Simulation summary

* Ru4FeAl5 in P4/mmm, tetragonal: MACE-MPA-0 (machine-learned potential) energy of formation -0.60 eV per atom
* Mg2Al2S3Te2 in P-3m1, trigonal, ultrathin sheet, 1L nanosheet: rev-vdW-DF2 (remark: doubtful: it includes the strain energy of another functional's geometry) energy of formation -1.06 eV per atom
* BaAu2Sn in R-3m: r²SCAN+SOC (remark: doubtful: it includes the strain energy of another functional's geometry) energy of formation -0.60 eV per atom
* ScAu5 in P-62m: SG4 (remark: doubtful: it includes the strain energy of another functional's geometry) energy of formation -0.39 eV per atom